{"compound": "initially clean rutile TiO2(110) with 0.9 adsorbed HBr molecules per nm²", "system": "1.15 nm² cell", "method": "r2SCAN+rVV10", "remark": "from a provisional projection; sensitive to the slab's thickness", "mean H-O ICOHP for added H bonded to 1 O [eV]": -9.16, "mean hydrogen–oxygen bond order (ICOBI) for added hydrogen bound to 1 O": 0.75}
{"compound": "reorganized amorphous Ta2O5 surface with OH termination after HF adsorption to a coverage of 4.7 nm⁻²", "system": "1.27 nm² cell", "method": "r2SCAN+rVV10", "remark": "a rebuilt layer, which a real surface needn't reach; from a provisional projection; one patch of a glass that a learned potential made", "mean H-O ICOHP for added H bonded to 1 O [eV]": -9.23, "mean hydrogen–oxygen bond order (ICOBI) for added hydrogen bound to 1 O": 0.75}